Calculated properties

Task: estimate the DFT (r2SCAN) result for La$_{5}$PdTe$_{4}$ (space group I4/m, tetragonal).
Answer: incompressibility 54 GPa